## bare, unpassivated (-111) surface of the monoclinic polymorph of ZrO₂, C atom (in C2H6ClSi; bonded to 3 H and Si; one of 2 alike) of reacted SiMe2Cl2 (split into C2H6ClSi (on O and Zr) and Cl (on Zr)), 0.75 nm⁻² coverage
r2SCAN+rVV10 results
remark: other products may be lower
C–H bond length: 1.09 angstrom
C–Si bond length: 1.84 angstrom
height above the topmost non-hydrogen atom of the adsorbate-free surface: 2.8 angstrom

## bare Si0.5Ge0.5(100), with buckled dimers (p(2×2)), C atom (bonded to H and 2 C, and to Si of the surface) of intact adsorbed RuCp2, coverage 0.82 per nm²
r2SCAN+rVV10 results
remark: one random arrangement of the alloy; partly dissociated, with a bond stretched by over 18%
C–H bond length: 1.10 angstrom
minimum C–C bond length: 1.52 angstrom
maximum C–C bond length: 1.58 angstrom
C–Si(surf) bond length: 1.95 angstrom
height above the topmost non-hydrogen atom of the adsorbate-free surface: 1.2 angstrom

## bare NiSi (010) substrate (Pnma axes, b < a, c), C atom (bonded to H, 2 C and Co, and to Si of the surface) of intact adsorbed CoCp(CO)2, 0.89 nm⁻² coverage
r2SCAN+rVV10 results
remark: the thin slab distorts; the surface is metastable, as it has a lower form; partly dissociated, with a bond stretched by over 18%
C–H bond length: 1.09 angstrom
minimum C–C bond length: 1.51 angstrom
maximum C–C bond length: 1.55 angstrom
C–Co bond length: 2.32 angstrom
C–Si(surf) bond length: 2.22 angstrom
height above the topmost non-hydrogen atom of the adsorbate-free surface: 2.0 angstrom

## α-cristobalite SiO2(101) with 2.4 OSiMe3 and 2.4 OH per nm², C atom (in a molecule with no bond to the surface; bonded to H and 2 C; one of 5 alike) of intact adsorbed SiPh(OMe)3, coverage 0.61 per nm²
r2SCAN+rVV10 results
remark: one of several forms of this termination
C–H bond length: 1.08 angstrom
r(C-C): 1.39 angstrom
height above the topmost non-hydrogen atom of the adsorbate-free surface: 3.4 angstrom

## α-Al₂O₃(0001) chlorinated to 5.1 terminal Cl and 5.1 bridging OH per nm², C atom (in C2H5Zn; bonded to 3 H and C) of the adsorbed product of the step O-H* + ZnEt2 → O-ZnEt* + C2H6, 0.73 nm⁻² coverage
r2SCAN+rVV10 results
remark: the product may have lower forms
C–H bond length: 1.09 angstrom
r(C-C): 1.52 angstrom
height above the topmost non-hydrogen atom of the adsorbate-free surface: 1.5 angstrom

## partially F-terminated AlN(0001) (three F to every four top Al atoms), C atom (bonded to 3 H and Al) of intact adsorbed AlMe3, 1.00 nm⁻² coverage
r2SCAN+rVV10 results
remark: the slab has an unscreened polarization field; a bond of the surface opens
C–H bond length: 1.09 angstrom
C–Al bond length: 1.92 angstrom
height above the topmost non-hydrogen atom of the adsorbate-free surface: 2.7 angstrom

## aminated (001) surface of monoclinic HfO₂ with 3.8 bridging NH₂ and 3.8 bridging OH groups per nm², C atom (bonded to H and 2 C; one of 3 alike) of intact adsorbed pyridine, 0.95 nm⁻² coverage
r2SCAN+rVV10 results
remark: the surface is metastable, as it has a lower form
C–H bond length: 1.08 angstrom
r(C-C): 1.39 angstrom
height above the topmost non-hydrogen atom of the adsorbate-free surface: 3.5 angstrom

## amorphous InGaZnO₄ surface with OH at an areal density of 6.9 nm⁻², C atom (bonded to 2 H, C and In) of intact adsorbed (3-dimethylaminopropyl)dimethylindium, 0.86 nm⁻² coverage
r2SCAN+rVV10 results
remark: one small patch, and a learned potential made the glass; the surface is metastable, as it has a lower form; partly dissociated, with a bond stretched by over 18%; a bond of the surface opens
C–H bond length: 1.09 angstrom
r(C-C): 1.54 angstrom
C–In bond length: 2.21 angstrom
height above the topmost non-hydrogen atom of the adsorbate-free surface: 2.1 angstrom

## bare TiO₂ anatase (101) surface, C atom (bonded to 3 H and Si; one of 3 alike) of intact adsorbed SiMe3Cl, 0.86 nm⁻² coverage
r2SCAN+rVV10 results
remark: at best metastable, as a reacted form is lower
C–H bond length: 1.09 angstrom
C–Si bond length: 1.86 angstrom
height above the topmost non-hydrogen atom of the adsorbate-free surface: 4.6 angstrom

## bare Pd(111) slab, C atom (bonded to H, 2 C and Hf; one of 5 alike) of intact adsorbed HfCp(NMe2)3, 0.95 nm⁻² coverage
r2SCAN+rVV10 results
C–H bond length: 1.08 angstrom
minimum C–C bond length: 1.41 angstrom
maximum C–C bond length: 1.42 angstrom
C–Hf bond length: 2.58 angstrom
height above the topmost non-hydrogen atom of the adsorbate-free surface: 5.1 angstrom